First-principles data

* Mn2RuZnN (P4/mmm): r²SCAN Re ε_r at 633 nm wavelength 3.7, absorptive part ε_2 of the complex permittivity for 633 nm light 29
* Y₂Pd₃ (#71): r²SCAN Re ε_r at 633 nm wavelength -0.27, absorptive part ε_2 of the complex permittivity for 633 nm light 12
* Zr₇Ir₂Te₂ (#44): r²SCAN Re ε_r at 633 nm wavelength 3.3, absorptive part ε_2 of the complex permittivity for 633 nm light 19
* Y₃Pd₂Zn₇ (#166): r²SCAN Re ε_r at 633 nm wavelength -9.9, absorptive part ε_2 of the complex permittivity for 633 nm light 8.4
* Ba₂SbO₄ (#139): r²SCAN Re ε_r at 633 nm wavelength 2.3, absorptive part ε_2 of the complex permittivity for 633 nm light 0.12
* FeCoSi (#189): r²SCAN Re ε_r at 633 nm wavelength 0.99, absorptive part ε_2 of the complex permittivity for 633 nm light 22
* CoBiAs (#14): r²SCAN Re ε_r at 633 nm wavelength 17, absorptive part ε_2 of the complex permittivity for 633 nm light 33
* Ti₅RhPt₂ (#115): r²SCAN Re ε_r at 633 nm wavelength 0.53, absorptive part ε_2 of the complex permittivity for 633 nm light 25
* Y6Te3SeS2 (C2/m): r2SCAN+rVV10 Re ε_r at 633 nm wavelength -1.3, absorptive part ε_2 of the complex permittivity for 633 nm light 14
* Y₃SbS₂ (#164): r²SCAN Re ε_r at 633 nm wavelength -2.3, absorptive part ε_2 of the complex permittivity for 633 nm light 7.4
* MgAg₂Au₂Ga (#26): r²SCAN Re ε_r at 633 nm wavelength -20, absorptive part ε_2 of the complex permittivity for 633 nm light 13
* CaAu5Al2 (Immm): r²SCAN Re ε_r at 633 nm wavelength -16, absorptive part ε_2 of the complex permittivity for 633 nm light 16